Simulation summary

We ran optB88-vdW on Zr6RuSn2 (space group P-62m, no. 189) and found that its near-Fermi-level density of states (DOS, window half-width ≈ 0.4 eV) is 1.032 states/eV per atom. When O-site S (next to 2 Cu) in dicalcium cuprate (Ca2CuO3) (space group Immm, no. 71) (1/15 substitution) is calculated with DFT-PBEsol, the near-Fermi-level density of states (DOS, window half-width ≈ 0.4 eV) is 0.132 states/eV per atom. When F substituting for O (2-fold site) in PdHgRh2O6 (space group Cmmm) (1 in 18) is calculated with rMS-RPBEl, the near-Fermi-level density of states (DOS, window half-width ≈ 0.4 eV) is 0.577 states/eV per atom. When Ca6Sn2NS (space group Fm-3m) is calculated with DFT (LDA), the near-Fermi-level density of states (DOS, window half-width ≈ 0.4 eV) is 0.501 states/eV per atom. We ran hybrid DFT (HSE06) on a neutral native La interstitial in La2Au3Al4Ge (space group P-4m2, no. 115) (30-atom supercell) and found that its near-Fermi-level density of states (DOS, window half-width ≈ 0.4 eV) is 0.279 states/eV per atom. We ran hybrid DFT (HSE06) on FeCoNi3 (space group Cm, no. 8) and found that its near-Fermi-level density of states (DOS, window half-width ≈ 0.4 eV) is 0.332 states/eV per atom, its spin polarization around the Fermi energy is -37.16 %, its max. atomic spin moment ms is 3.414 μB and its Fe2Ni3–Co2Ni3 mixing energy (C2/m endmembers as reference) is -29.52 meV per atom. We ran DFT (r2SCAN) on TiVSi (space group P4/nmm) and found that its near-Fermi-level density of states (DOS, window half-width ≈ 0.4 eV) is 0.548 states/eV per atom. We ran hybrid DFT (HSE06) on ScGe3 (space group Cmcm, no. 63) and found that its near-Fermi-level density of states (DOS, window half-width ≈ 0.4 eV) is 0.286 states/eV per atom. We ran DFT-PBEsol on Hf-site Ta (15-fold site) in Hf2Ni12P7 (space group P-6, no. 174) (1/4 substitution) and found that its near-Fermi-level density of states (DOS, window half-width ≈ 0.4 eV) is 0.468 states/eV per atom. We ran DFT-PBEsol on Yb-site Ca in YbRhIn5 (space group P4/mmm, no. 123) (1/4 substitution) (remark: doubtful) and found that its near-Fermi-level density of states (DOS, window half-width ≈ 0.4 eV) is 1.103 states/eV per atom. When Sc3Cu2Ga9 (space group C2/m, no. 12) is calculated with DFT (r2SCAN), the near-Fermi-level density of states (DOS, window half-width ≈ 0.4 eV) is 0.325 states/eV per atom. When La-site Y in La3IrIn3Sn2 (space group P-62m, no. 189) (with 16.7% yttrium) is calculated with vdW-DF, the near-Fermi-level density of states (DOS, window half-width ≈ 0.4 eV) is 0.427 states/eV per atom. When the neutral Pd vacancy (site 2 of 2) in Sc5RuPd4 (space group P4/mmm, no. 123) (40-atom supercell) is calculated with r2SCAN+D3(BJ), the near-Fermi-level density of states (DOS, window half-width ≈ 0.4 eV) is 0.577 states/eV per atom. When ordered Nb2W0.5Mo0.5 (space group P2/m, no. 10) is calculated with DFT (r2SCAN), the near-Fermi-level density of states (DOS, window half-width ≈ 0.4 eV) is 0.898 states/eV per atom. When Mg-site Ag (next to 6 Mg and 8 Y) in Mg3Y4Ga (space group P4/mmm, no. 123) (1/12 substitution) is calculated with mBEEF, the near-Fermi-level density of states (DOS, window half-width ≈ 0.4 eV) is 0.803 states/eV per atom. When Hf substituting for Y in Y2AgNi3Ge4 (space group C222) (1 in 6) is calculated with DFT (r2SCAN), the near-Fermi-level density of states (DOS, window half-width ≈ 0.4 eV) is 0.427 states/eV per atom.